Crystal, Symmetry, Case, Functional, Calculated band gap Eg [eV]
cubic ordered Mg0.75Hg0.25S, "P-43m, no. 215", under 4 GPa, r2SCAN, 2.58
orthorhombic Ga5InSr4Si2, "Imm2, no. 44", constrained to the Ba4InGa5Si2 lattice, optB86b-vdW, 0.00
tetragonal Al6AgLa, "P4/mmm, no. 123", -, HISS+SOC, 0.00
orthorhombic CuPdSc, "Cmcm, no. 63", -, r2SCAN+rVV10, 0.00
MgSr2Al7, P-4m2, -, LDA, 0.00
tetragonal NbAlBa2O6, "P4/mmm, no. 123", -, PBEsol, 0.36
Na2LaTlI6, R3, at 1 GPa, DD-RSH-CAM, 4.54
tetragonal Cs2SI4, "I4/mmm, no. 139", -, PBEsol, 1.53